First-principles data

At the HSE06@PBE level, GeSiO4 (C2) (-0.75% biaxial strain in the (001) plane) shows a calculated lowest direct band-gap energy E_dir of 5.946 eV.